| Crystal | Symmetry | System | Functional | Remark | Conduction-band effective mass [mₑ] |
|---|---|---|---|---|---|
| rhombohedral ordered ScAl0.5Ga0.5O3 | R3 | +3.6% (0001) biaxial strain, out-of-plane dimension fixed | PBE | - | 0.53 |
| trigonal Nb2SrSn3O9 | P-3m1 | - | PBEsol | doubtful | 0.43 |
| tetragonal SnTiBa2O6 | P4/mmm | - | LDA | - | 0.29 |
| trigonal ordered GaSe0.5S0.5 | P3m1 | -4.5% (0001) biaxial strain, out-of-plane dimension fixed | optB88-vdW | doubtful | 0.45 |